DFT results

1. bare a-HfO2, etch step ClF3(g) → ClF (near the surface, with no covalent bond to it) + F (on 1 Hf) + F (on 1 O) (ClF3 breaking its Cl-F bond), 1.19 nm² supercell: ωB97M-V//r²SCAN+rVV10 (remark: not checked against measurements; one patch of a glass that a learned potential made) overall reaction energy of the same dissociative step from non-interacting reactants to the most stable final state found (which may not be bonded as written) -2.93 eV